- reaction MoOCl4* + B* → MoOCl3* + BCl* on the Mo(321) surface: RPBE//rev-vdW-DF2 (remark: this method puts whole depositions too far uphill) reaction energy (each species adsorbed separately) -0.94 eV
- pristine Ru(0001), reaction HfCl4 → HfCl3* + Cl* at a full inhibitor layer of trimethylamine (bound by NMe3 → C3H8N* + ½ H2; 3.2 per nm²), cell footprint 1.57 nm²: optB88-vdW//r²SCAN+rVV10 (remark: not checked against measurements; the inhibitors move aside, over an unknown barrier) reaction energy (from the separated reactants to the adsorbed products) -1.72 eV